Crystal & Case & Functional & Result \\
\hline
gaseous CBrI3⁺ & doublet, rearranged, cation of: bromotriiodomethane & ωB97X-D3(BJ) & zero-point energy E$_{ZP}$ 0.178 eV; lowest harmonic vibrational frequency 86 1/cm; highest harmonic frequency 756 1/cm \\
gaseous HfI & name: hafnium monoiodide & ωB97X-D3(BJ) & zero-point energy E$_{ZP}$ 0.013 eV; ω$_{harm}$ 213 1/cm \\
gaseous CHFBr⁻ & singlet, anion of: bromofluoromethyl radical & ωB97X-D3(BJ) & zero-point energy E$_{ZP}$ 0.419 eV \\
gaseous BCl3(NCMe)⁺ & doublet, cation of: (acetonitrile)trichloroboron & ωB97X-D3(BJ) & zero-point energy E$_{ZP}$ 1.515 eV \\
gaseous NbBr4 & name: niobium tetrabromide & ωB97X-D3(BJ) & zero-point energy E$_{ZP}$ 0.097 eV; lowest harmonic vibrational frequency 36 1/cm; highest harmonic frequency 348 1/cm \\
gaseous TiF4(py) & name: tetrafluoro(pyridine)titanium & ωB97X-D3(BJ) & zero-point energy E$_{ZP}$ 2.768 eV \\
gaseous WF2Cl4⁻ & doublet, anion of: tetrachlorodifluorotungsten & ωB97X-D3(BJ) & zero-point energy E$_{ZP}$ 0.261 eV; lowest harmonic vibrational frequency 85 1/cm; highest harmonic frequency 676 1/cm \\
gaseous TaMeCl4 & name: tetrachloro(methyl)tantalum & ωB97X-D3(BJ) & zero-point energy E$_{ZP}$ 1.121 eV \\